Calculated properties

crystal  system  functional  remark  result
amorphous In-Ga-Zn-O (In:Ga:Zn = 3:1:1)  In atom (bonded to 6 O; 3.36 Å from the defect) at interstitial H (charge -1; as H on metal; nearest metals In at 1.8 Å, In at 2.2 Å, Ga at 2.6 Å, In at 2.8 Å and In at 3.4 Å)  HSE06 on r2SCAN geometries  such values missed their lab check, which had only other elements; a learned potential made the glass; usually not the lowest form at this charge; includes a lasting rearrangement of the glass  indium-115 quadrupolar coupling C_Q 186 MHz
amorphous In-Ga-Zn-O (In:Ga:Zn = 10:1:1)  In atom (bonded to 5 O; 3.64 Å from the defect) at interstitial H (charge +1; as a hydroxyl; nearest metals In at 2.7 Å, In at 2.7 Å, In at 2.8 Å, In at 2.8 Å and In at 2.9 Å)  LAK on r2SCAN geometries  such values missed their lab check, which had only other elements; a learned potential made the glass  indium-115 quadrupolar coupling C_Q 187 MHz
amorphous In-Ga mixed oxide with a molar In-to-Ga ratio of 2:1  In atom (neighbours O at 2.02, 2.09, 2.10, 2.19 and 2.29 Å; nearest metal In at 3.22 Å; 2.44 Å from the defect) at an O vacancy (charge +2; the missing O was bonded to 1 In and 2 Ga; nearest metals Ga at 2.1 Å, In at 2.4 Å, Ga at 2.6 Å, In at 3.3 Å and In at 3.3 Å)  LAK on r2SCAN geometries  such values missed their lab check, which had only other elements; a learned potential made the glass  indium-115 quadrupolar coupling C_Q -307 MHz; EFG tensor asymmetry 0.50
amorphous In-Zn oxide (In:Zn = 1:3)  In atom (bonded to 5 O; to 6 O without the defect; 2.46 Å from the defect) at an O vacancy holding one H (charge -1; as H on metal; the missing O was bonded to 1 In and 3 Zn; nearest metals Zn at 2.0 Å, Zn at 2.1 Å, Zn at 2.4 Å, In at 2.5 Å and Zn at 3.1 Å)  HSE06 on r2SCAN geometries  such values missed their lab check, which had only other elements; a learned potential made the glass; it may ionize in a larger cell; metals trap two of the electrons, and in HSE06 such forms are almost never as stable as charge +1; includes a lasting rearrangement of the glass  indium-115 quadrupolar coupling C_Q 345 MHz
amorphous InGaZnO4 of low density (4.75 g/cm³)  In atom (bonded to 5 O at 2.04 to 2.22 Å), defect-free, quenched sample 5  r2SCAN with semicore states  such values missed their lab check, which had only other elements; a learned potential made the glass  indium-115 quadrupolar coupling C_Q 152 MHz
amorphous In-Ga-Zn-O (In:Ga:Zn = 2:1:1)  In atom (with a share of the trapped electrons; neighbours O at 2.09, 2.31, 2.34, 2.48 and 2.59 Å; nearest metal In at 3.18 Å; 1.75 Å from the defect) at an O vacancy (charge 0; the missing O was bonded to 2 In and 1 Ga; nearest metals In at 1.6 Å, In at 1.8 Å, In at 2.7 Å, Ga at 2.8 Å and Ga at 3.4 Å)  LAK on r2SCAN geometries  such values missed their lab check, which had only other elements; a learned potential made the glass  indium-115 quadrupolar coupling C_Q -381 MHz; EFG tensor asymmetry 0.44
amorphous In-Ga-Zn-O (In:Ga:Zn = 4:2:3)  In atom (bonded to 4 O; to 5 O without the defect; 3.92 Å from the defect) at an O vacancy (charge +2; the missing O was bonded to 2 In, 1 Ga and 1 Zn; nearest metals Zn at 1.8 Å, Ga at 2.5 Å, In at 2.6 Å, In at 2.7 Å and Zn at 3.5 Å)  LAK on r2SCAN geometries  such values missed their lab check, which had only other elements; a learned potential made the glass; the structure isn't a minimum in HSE06  indium-115 quadrupolar coupling C_Q -356 MHz
amorphous In-Zn mixed oxide with a molar In-to-Zn ratio of 1:5  In atom (bonded to 5 O at 2.09 to 2.22 Å), sample 2, generated by quenching, no defect introduced  HSE06 on r2SCAN geometries  such values missed their lab check, which had only other elements; a learned potential made the glass  indium-115 quadrupolar coupling C_Q 134 MHz